First-principles data

| Formula | System | Method | Intra-adsorbate Al–N bond length [Å] | Intra-adsorbate C–N bond length [Å] |
|---|---|---|---|---|
| Al(N(CH3)2)2(acac) adsorbed on the Al/Ni-terminated NiAl(110) surface | acac: acetylacetonate | rev-vdW-DF2 | 1.98 | 1.48 |